Calculated properties

HISS + transition-state theory with a kT/h prefactor run on an O vacancy near the interface of SiO2 on the polar faces of GaN, 6.1 Å into the amorphous SiO2 from interface 1, the Ga face, (0001), of GaN against SiO2, total charge +1, reaction: Si-H-Si → Si-Si + H on a nearby anion (remark: one path at one site in one model; more than one step, with one saddle converged; not checked against measurements) finished: log10 of the forward rate constant (s⁻¹) from the ZPE-corrected barrier at 125 °C = -14.8, log10 of the forward rate constant (s⁻¹) from the ZPE-corrected barrier at 400 °C = -3.2
binary-encounter-Bethe (BEB) theory on G0W0 levels//ωB97X-D3(BJ) run on gaseous MoCp(OH), name: (cyclopentadienyl)(hydroxo)molybdenum (remark: not checked against measurements) finished: Maxwell-averaged electron ionisation rate coefficient ⟨σv⟩ at T_e = 2 eV = 2.2e-15 m³/s, Maxwell-averaged electron ionisation rate coefficient ⟨σv⟩ at T_e = 3 eV = 1e-14 m³/s, Maxwell-averaged electron ionisation rate coefficient ⟨σv⟩ at T_e = 5 eV = 4.6e-14 m³/s, Maxwell-averaged electron ionisation rate coefficient ⟨σv⟩ at T_e = 10 eV = 1.8e-13 m³/s
LDA run on Ga2SeTe2 monolayer, α-In2Se3 structure, selenium-gallium-tellurium-gallium-tellurium from the bottom, reversed form (fourfold metal above) on the polar form's lattice, polar form being the one with its fourfold metal below (remark: not checked against measurements) finished: E_v vs. top-surface vacuum level = -4.220 eV, vacuum-aligned CBM (top-side vacuum reference) = -4.058 eV
r2SCAN on r2SCAN+rVV10 geometries run on (0001)-oriented α-Al2O3 with its surface hydroxylated to 15.3 bridging OH per nm², surface O atom (bonded to H and 2 Al, and to Sn of the adsorbate; donating 2 H bonds to O; level with the adsorbate-free surface's top heavy atom) beside intact adsorbed SnCl2, θ = 0.73 nm⁻² finished: ground-state QTAIM charge of O = -1.49 e, atoms-in-molecules (AIM) charge on O with the core vacancy present and its charge counted = -0.96 e